Task: estimate the r2SCAN result for OsSn [P213, cubic].
Answer: modulus of rigidity 81 GPa and elastic modulus (E) 212 GPa

Task: estimate the r2SCAN result for BiSc6Te3 [P21/m, monoclinic].
Answer: modulus of rigidity 26 GPa and elastic modulus (E) 69 GPa

Q: What does r2SCAN give for Sr3Sb2Te2S4 [R-3m]?
A: The modulus of rigidity is 18 GPa and the elastic modulus (E) is 46 GPa.

Task: estimate the r²SCAN+U result for Li3FeCr2O6 [C2/m, monoclinic].
Answer: modulus of rigidity 84 GPa and elastic modulus (E) 209 GPa

Q: What does r2SCAN give for Sc6Ru5Zn [Immm]?
A: The modulus of rigidity is 59 GPa and the elastic modulus (E) is 155 GPa.

Task: estimate the r2SCAN result for NaBaSn [Imm2, orthorhombic].
Answer: modulus of rigidity 14 GPa and elastic modulus (E) 36 GPa

Task: estimate the r2SCAN result for CdSnSb2 [I-42d].
Answer: modulus of rigidity 20 GPa and elastic modulus (E) 52 GPa

Q: What does r2SCAN give for Sc6FeCu5 [Immm]?
A: The modulus of rigidity is 38 GPa and the elastic modulus (E) is 101 GPa.

Task: estimate the r2SCAN result for YPd6Hg5 [Cmmm, orthorhombic].
Answer: modulus of rigidity 33 GPa and elastic modulus (E) 92 GPa

Q: What does r²SCAN+rVV10 give for Ca2PdZn2 [Immm, orthorhombic]?
A: The modulus of rigidity is 23 GPa and the elastic modulus (E) is 60 GPa.

Q: What does r2SCAN give for RuPdAl2 [P4/mmm, tetragonal]?
A: The modulus of rigidity is 105 GPa and the elastic modulus (E) is 267 GPa.

Task: estimate the r2SCAN result for RaCa6O(PO4)4 [R-3m, rhombohedral].
Answer: modulus of rigidity 51.9 GPa and elastic modulus (E) 132 GPa